First-principles data

At the PBEsol ΔSCF on HSE06 geometries level, an O atom (bonded to 1 Si at 1.63 Å and 2 Hf at 2.02 to 2.35 Å; 3.3 Å from the defect's centre; at the interface) at an O vacancy (charge -1; spin moment 1 μB; 0.2 Å into the monoclinic HfO2 from the interface) in a stack of monoclinic HfO2(001) on amorphous SiO2 (remark: atoms' shifts narrowly missed their lab check; one small model of the interface) shows an initial-state component of the O 1s CLS vs. the same atom in the defect-free cell of -0.29 eV and a ΔE_B^final(O 1s), screening term only, vs. the same atom without the defect of -0.01 eV.

At the PW6B95-D3(BJ)//ωB97X-D3(BJ) level, the gas-phase formation of W(OOH)F₅ and HF from WF₆ and H₂O₂ by protonolysis (remark: the same calculation in ωB97M-V missed its lab check on transition metals' reaction enthalpies) shows a heat of reaction ΔH at 298 K of 17.6 kJ/mol.

At the ωB97M-V/C-PCM//B3LYP-D4 level, aqueous Ge-Si scission with HF₂⁻ as the etching species (Ge(GeH₃)₂(OH)-SiH₃ cluster for SiGe) (3 more waters included explicitly, 1 mol dm⁻³ etchant, proceeds directly with no adduct) (remark: this method missed its lab check; ωB97M-V's barriers for Ge and SiGe are far above those from measured etch rates) shows a largest free energy barrier at 25 °C measured from the reactants or any preceding minimum of 146.6 kJ/mol and a log10 of the pseudo-first-order Eyring rate constant per bond in s⁻¹ at 25 °C and 1 mol/L etchant of -12.9.

According to optB88-vdW//rev-vdW-DF2, the decomposition of adsorbed SiI₂OCH(CH₂N(CH₃)₂)(CH₃) to adsorbed dmap and SiI₂ on silicon-terminated NiSi₂(111) (dmap: 1-dimethylamino-2-propoxide) (remark: the same calculation in rev-vdW-DF2 missed its lab check; the saddle has no imaginary mode on a rigid slab; a reactant or product has no intact minimum) has an activation barrier relative to the adsorbed reactant of 0.74 eV.

According to ωB97M-V without VV10//ωB97X-D3(BJ), gaseous Ta(NtBu)F3 (name: (tert-butylimido)trifluorotantalum) (remark: not checked against measurements) has a mean static electronic polarisability of 14.4 Å^3.

At the rev-vdW-DF2 level, the band of the antisymmetric Hf-O stretch of O bonded to two Hf (mixed with the skeletal bend at Hf bonded to seven O; one mode per cell) at the reacting site before the step (O)2HfCl2* + H2O → (O)2HfCl(OH)* + HCl (earlier: HfCl4 binds at O-H and loses Cl as HCl, then the grafted group loses Cl as HCl to another O-H) on hydroxylated (1̄11) surface of monoclinic HfO₂ with 2.3 terminal OH/nm² and 2.3 bridging OH/nm² (simulation cell of 1.3 nm²) (remark: not checked against measurements) shows an infrared intensity per cell for polarization perpendicular to the surface of 140 km/mol.

According to r2SCAN ΔSCF on r2SCAN+rVV10 geometries, an F atom (in C4F5; bonded to C; F-C 1.33 Å) of reacted octafluorocyclobutane (split into F (on Ti), C4F5 (on Ti) and 2 × F (on Si and Ti)) on bare C54-TiSi2(001) (coverage 0.64 per nm²) (remark: its lab check passed, but had no case like this; the thin slab distorts; the surface is metastable, as it has a lower form; other products may be lower) has a F 1s core-electron binding energy (CEBE) from E_F on a scale anchored to one measured line of 687.11 eV.

At the RPBE ΔSCF on r2SCAN+rVV10 geometries level, an F atom (bonded to Si of the surface) of reacted WF6 (split into F5W (on Si) and F (on Si)) on clean NiSi(010) surface (indexed in Pnma with b as the shortest axis) (0.89 nm⁻² coverage) (remark: its lab check passed, but had no case like this; the thin slab distorts; the surface is metastable, as it has a lower form; other products may be lower) shows a F 1s core-electron binding energy (CEBE) from E_F on a scale anchored to one measured line of 684.95 eV.